| formula | space group | theory | average DOS within approximately ±0.2 eV of the Fermi level [states/eV per atom] |
|---|---|---|---|
| Pd2InAu | P4mm, No. 99 | DFT (LDA) | 0.367 |